Calculated properties

crystal  space group  theory  remark  energy relative to the composition-weighted average of TiTaGe2Si2 and WTaGe2Si2 in their F222 forms [meV atom⁻¹]
Ta2WTiGe4Si4  No. 21  WC  doubtful: it includes the strain energy of another functional's geometry  -0.711